Ti(0001) with 0.8×10¹⁴ Cl/cm² on its terrace, etch step *TiCl2 + *Cl → TiCl3(g) (the Ti is an adatom, and takes Cl from the terrace), 1.19 nm² cell; rev-vdW-DF2//r2SCAN+rVV10 (remark: not checked against measurements; its electronic state is in doubt; other bonds change too; r2SCAN+rVV10's magnetism here may be an artefact); reaction energy with the adsorbed products as the final state 0.21 eV
bare Ru(0001) slab, reaction triazole → C2H2N3* + H* (by C-H scission; triazole = 1,2,4-triazole), 1.01 nm² cell; rev-vdW-DF2//r2SCAN+rVV10 (remark: not checked against measurements); reaction energy to the adsorbed products relative to the separated reactants (annealed surface) -2.05 eV
CH3CHCH2(ads) → CH2CHCH2(ads) + H(ads) on Si-terminated RhSi(011) (MnP type, axes b < a < c); RPBE//rev-vdW-DF2 (remark: not checked against measurements); energy change of the surface reaction, each species adsorbed on its own 0.05 eV
reaction Ir(EtCp)(CO)2* → Ir(cyclo[C(CHCH3)CHCHCHCH])(CO)2* + H* on Ir(111); optB88-vdW//rev-vdW-DF2 (remark: this method puts whole depositions too far uphill); energy change of the surface reaction, each species adsorbed on its own -0.53 eV
reaction Pt(cod)* → Pt(cyclo[CH2CH2CHCHCH2CHCHCH])* + H* on Si-terminated PtSi(011) (axes b < a < c), cod: 1,5-cyclooctadiene; rev-vdW-DF2 (remark: this method puts whole depositions too far uphill); energy change of the surface reaction, each species adsorbed on its own -0.63 eV
AlF* → Al* + F* step on the (110) surface of NiAl with mixed Al/Ni termination; rev-vdW-DF2 (remark: this method puts whole depositions too far uphill); energy change of the surface reaction, each species adsorbed on its own 1.30 eV
methylated amorphous SiO2 (a model of SiOCH), with 2.8 Si-CH3 and 1.4 OH per nm², carrying the product of O-H* + Ru(EtCp)(dmpd) → O-Ru(EtCp)* + Hdmpd, reaction Ru(EtCp)* + H2 → RuH* + EtCpH, 1.45 nm² cell; rev-vdW-DF2//r2SCAN+rVV10 (remark: not checked against measurements; one patch of a glass that a learned potential made; the precursor's own reaction is doubtful; the slab may have a lower form); ΔE, separated reactants → separated products, annealed surface 3.27 eV
cleavage of SiCl3CH3* into CH3* and SiCl3* on δ-Ni2Si(100) terminated by Ni (axis convention b < a < c); rev-vdW-DF2 (remark: not checked against measurements); energy change of the surface reaction, each species adsorbed on its own -0.26 eV
otherwise H-covered 4H-SiC(11-20), reaction Br* + H* → HBr(g) (recombinative desorption) at two bonded surface atoms (Si-Br and C-H), 1.07 nm² cell; HSE06-D3(BJ)//r2SCAN+rVV10 (remark: not checked against measurements); overall reaction energy, products separated 4.17 eV; ΔE(ads. products), pre-desorption reaction energy 3.70 eV; E_des (product) 0.47 eV
amorphous Si3N4 with 4.3 NH2 and 4.3 NH per 100 Å² of surface, reaction [C2H3O2]* + Ru(C6H6)(chd) → [C2H3O2]Ru(C6H6)* + chd (Ru(C6H6)(chd) = (benzene)(1,3-cyclohexadiene)ruthenium) at a full inhibitor layer of acetic acid (bound by AcOH + NH2* → C2H3O2* + NH3; 4.3 per nm²), 1.16 nm² cell; HSE06-D3(BJ)//r2SCAN+rVV10 (remark: not checked against measurements; its edge-sharing tetrahedra may be unusually reactive; one patch of a glass that a learned potential made; the slab has a lower form); net reaction energy with reactants and products at infinite separation 1.63 eV
the reaction CH3C(CH)NCCH2* → CH3CCH* + CH2CN* on Si-terminated CoSi2(111); r2SCAN+rVV10//rev-vdW-DF2 (remark: not checked against measurements); energy change of the surface reaction, each species adsorbed on its own 0.04 eV
decomposition of adsorbed BHOH to adsorbed BH and adsorbed OH on the W(110) surface; optB88-vdW//rev-vdW-DF2 (remark: not checked against measurements); energy change of the surface reaction, each species adsorbed on its own -0.11 eV